DFT results

With r²SCAN+rVV10, we obtain for TlHoGeBr6 [P312] a m*_DOS (electrons) of 4.3 m_0, an effective density of states at the conduction band edge at 300 K of 2.2e+20 per cm³, a splitting between the lowest and second-lowest conduction bands of 0.11 eV, a hole effective mass mh* of 1.7 m_0, a mdh* of 1.7 m_0 and an effective DOS Nv (T = 300 K) of 5.5e+19 per cm³.